First-principles data

crystal	case	functional	remark	stiffness tensor element c$_{44}$ [GPa]	stiffness tensor element c$_{55}$ [GPa]	stiffness tensor element c$_{66}$ [GPa]
polar orthorhombic (Pca21) ZrO2 with Ge on 6.25% of the cation sites	(001) film at -2% biaxial strain, one quasi-random Zr30Ge2O64 cell, single domain, axis 1 the long one and 3 along the polarization as counted from fluorite	LDA	not checked against measurements	84	88	134